DFT results

Formula	Space group	System	Theory	Remark	Result
BeMg₁₁B₁₈O₃₉	No. 156	-	r2SCAN	-	magnetization M 0.00 μB per atom
ScBeZnMgNaSe₅	No. 1	anion: Se	r2SCAN	-	ΔE_rxn for hydrolytic decomposition yielding H₂Se -1.51 eV per H₂O
SrNa₂TeI₂ (010)	No. 72	against: InP	r²SCAN+rVV10	-	E_vac − E_VBM (semilocal DFT) 5.04 eV; semilocal electron affinity χ = E_vac − EC 1.86 eV
Al₃₄N₃₆H₆	No. 8	-	r2SCAN	-	cell volume per atom 10.0 Å3/atom
2H delafossite AlAgO₂ (10-10)	-	slab: large	the study of adsorption in HSE06 (starting from r²SCAN's structures)	-	HSE06 adsorption energy of CO -0.39 eV
Sn₄Au₄Hf₃	No. 121	neutral tin vacancy, Sn-rich	r2SCAN	-	E_form 3.44 eV
Mo₁₂PtS₂₄ (10-13)	No. 156	-	r²SCAN+rVV10	may be polar	surface energy σ 1.29 J/m^2
β-MoAg₂O₄	-	-	r2SCAN	-	bulk modulus 84 GPa